Simulation summary

| Formula | Space group | Method | Result |
|---|---|---|---|
| NaLiTe | P63mc | DD-RSH-CAM with spin-orbit coupling | computed band gap 3.5 eV |
| Ti4FeGe3 | I4/mcm | GGA-PBEsol | volume per atom 15 Å^3/atom |
| TlLaO3 | P21/m | r2SCAN meta-GGA | density 7.07 g/cm³; energy of cohesion 5.11 eV per atom |
| Li5Mn2NbO8 | I4/m | r2SCAN meta-GGA | total magnetic moment per atom 0.0 μB per atom |